At the MACE-MPA-0 (machine-learned potential) level, KRbAl2Si2 (potassium rubidium aluminum silicide) [P4mm] shows a B_0 of 17 GPa.
According to PET-OMat-S (machine-learned potential), Cu2CdPbS2Se2 [Fmm2] has a B_0 of 54 GPa.
At the PET-OMat-S (machine-learned potential) level, the Ba-Sr-Mg-In compound BaSrMgIn [F-43m] shows a B_0 of 23 GPa.
At the DFT-PBEsol level, NaTlCdTe2 (sodium thallium cadmium telluride) [C2/m] shows a B_0 of 23 GPa.
At the DFT-PBEsol level, the Ta-V-Mo compound Ta10VMo [I4/mmm] shows a B_0 of 210 GPa.
At the DFT-PBEsol level, MgCdZn2Se3S [Cm] shows a B_0 of 59 GPa.
According to DFT (r2SCAN), Zr3CuAu2Ga3Sn3 [P-1] has a B_0 of 113 GPa.
According to PET-OMAD-S (machine-learned potential), Mg6ZnGa [Pm-3] has a B_0 of 40 GPa.
At the PET-OMat-S (machine-learned potential) level, BaAgIn6 [P4/mmm] shows a B_0 of 36 GPa.
According to DFT-PBEsol, CaMgSi2Al [I-4m2] has a B_0 of 65 GPa.
According to DFT (r2SCAN), BaCdTe2 (barium cadmium telluride) [I-4m2] has a B_0 of 37 GPa.
At the DFT-PBEsol level, PdCuSb2 (palladium copper antimonide) [P-3m1] shows a B_0 of 105 GPa.